## SrMg$_{3}$Al$_{2}$ (C2/m)
DFT-r2SCAN results
plasma frequency: 3.76 eV
rms Fermi velocity: 5.98 ×10⁵ m/s
resistivity times mean free path: 22.2 ×10⁻¹⁶ Ω m²
lowest plasma frequency: 2.83 eV
highest plasma frequency: 4.43 eV
resistivity times mean free path along best axis: 16.5 ×10⁻¹⁶ Ω m²

## BaAuSb$_{2}$ (Cmcm)
r²SCAN+rVV10 results
plasma frequency: 4.73 eV
rms Fermi velocity: 8.80 ×10⁵ m/s
resistivity times mean free path: 20.3 ×10⁻¹⁶ Ω m²
lowest plasma frequency: 1.56 eV
highest plasma frequency: 6.58 eV
resistivity times mean free path along best axis: 11.1 ×10⁻¹⁶ Ω m²